Simulation summary

With r²SCAN, we obtain for NiAs-type ScTe [P63/mmc] (+3% uniaxial strain along [11-20]) a crystallographic density Dx of 5.514 g/cc, an average nearest-neighbor distance ⟨dNN⟩ of 2.951 Å, a distance from tellurium to the closest atom in its first coordination shell of 2.951 Å and a longest Te–neighbour distance in the first coordination sphere of 2.968 Å. Experiment gives unstrained ScTe (hexagonal, P63/mmc) a density of 5.65 g/cm³ (298 K).

Calculations on TaSbV2O10 [Amm2] with r²SCAN yield a crystallographic density Dx of 4.408 g/cc, an average nearest-neighbor distance ⟨dNN⟩ of 1.779 Å, an a of 6.835 Å, a lattice constant b of 6.874 Å, a lattice constant c of 9.052 Å and an average Sb-site bond length (5 nearest neighbors) of 1.933 Å.

Calculations on hexagonal VIrNi [P6_3/mmc] with r²SCAN yield a crystallographic density Dx of 13.36 g/cc, an average nearest-neighbor distance ⟨dNN⟩ of 2.439 Å, an a of 4.061 Å, a lattice constant c of 5.254 Å and an average Ni-site bond length (11 nearest neighbors) of 2.583 Å.

With r²SCAN, we obtain for rhombohedral ordered Mg0.6Zn0.4Se0.4Te0.6 [R3m] a crystallographic density Dx of 4.285 g/cc, an average nearest-neighbor distance ⟨dNN⟩ of 2.601 Å, an a of 4.322 Å, a lattice constant c of 53.49 Å and an average Mg-site bond length (4 nearest neighbors) of 2.698 Å.

With r²SCAN, we obtain for orthorhombic AgBiSF2 [Cmcm] a crystallographic density Dx of 6.557 g/cc, an average nearest-neighbor distance ⟨dNN⟩ of 2.352 Å, an a of 3.831 Å, a lattice constant c of 7.288 Å and an average F-site bond length (10 nearest neighbors) of 2.851 Å.

Calculations on trigonal ordered Sr0.5Ca0.5AuSn [P-3m1] with r²SCAN yield a crystallographic density Dx of 8.230 g/cc, an average nearest-neighbor distance ⟨dNN⟩ of 2.966 Å, an a of 4.802 Å, a lattice constant c of 7.668 Å and an average Sn-site bond length (3 nearest neighbors) of 2.775 Å.

Calculations on tetragonal ZrPt5As [P4/mmm] with r²SCAN yield a crystallographic density Dx of 16.28 g/cc, an average nearest-neighbor distance ⟨dNN⟩ of 2.642 Å, an a of 4.030 Å, a lattice constant c of 7.173 Å and a Pt-site bond distance averaged over the first neighbor shell of 2.827 Å.

Calculations on tetragonal AuCuAsO4 [I-4] with r²SCAN yield a crystallographic density Dx of 7.245 g/cc, an average nearest-neighbor distance ⟨dNN⟩ of 1.837 Å, an a of 5.706 Å, a lattice constant c of 5.624 Å and an average Au-site bond length (4 nearest neighbors) of 2.306 Å.